DFT results

With LDA, we obtain for the (100) facet of Ni2MnGa intermetallic (I4/mmm) (film 5.6 angstroms in thickness) (remark: doubtful: it includes the strain energy of another functional's geometry) a surface formation energy of 2.31 J m⁻². With TM, we obtain for the (110) facet of Ga2O7Si2 (C2/m) (film 14.5 angstroms in thickness) a valence band maximum below the vacuum level of 7.90 eV. With HSE06, we obtain for antimony at the germanium position (site 2 of 2) in Bi2Ge2Te5 (R3m) (on 1 of 8 sublattice sites) a theoretical maximum gap around the Fermi energy of 0.339 eV and a theoretical energy gap between occupied and unoccupied states of 0.000 eV. Calculations on phosphonium bromide (PH4Br) (P4/nmm) with MACE-MPA-0+D3(BJ) (machine-learned potential) yield an average volume per atom of 13.3 Å³/atom. With WC, we obtain for TiAl2 intermetallic (P2/m) a density of states N(E) averaged over approximately EF ± 0.4 eV of 0.484 states/eV per atom. Calculations on aluminum at the indium position in indium bismuthide (InBi) (P4/nmm) (on 1 of 16 sublattice sites) with r²SCAN yield a density of states N(E) averaged over approximately EF ± 0.4 eV of 0.314 states/eV per atom. Calculations on neutral antisite yttrium on the tin sublattice in La3Y2Sn3 intermetallic (P6_3/mcm) (supercell of 32 atoms) with LDA yield a density of states N(E) averaged over approximately EF ± 0.4 eV of 1.028 states/eV per atom. Calculations on a neutral C interstitial in Zr3CN2 (P-6m2) (36-atom cell, from the pure elements) with PET-OMat-S (machine-learned potential) yield a formation enthalpy of 3.00 eV. With r2SCAN-L, we obtain for MnCr2WO8 (Cmmm) a density of states N(E) averaged over approximately EF ± 0.4 eV of 0.288 states/eV per atom, a near-EF spin polarization of 79.83 % and a largest atomic spin magnetic moment of 3.017 μB. With PET-MAD-S 1.6 (machine-learned potential), we obtain for tellurium at the sulfur position (site 1 of 2) in S2SeZn3 (P6_3mc) (on 1 of 16 sublattice sites) an energy of substitution of 1.24 eV. With HSE06, we obtain for Ba2Cu4GeSb3 (C222) a density of states N(E) averaged over approximately EF ± 0.4 eV of 0.276 states/eV per atom. Calculations on Co2PdNi intermetallic (P-6m2) with r²SCAN yield an elastic constant C12 of 190.8 GPa, an elastic constant C13 of 122.5 GPa, an elastic constant C33 of 359.8 GPa, an elastic constant C44 of 55.51 GPa, a largest atomic spin magnetic moment of 2.040 μB and a ν (Hill average) of 0.346.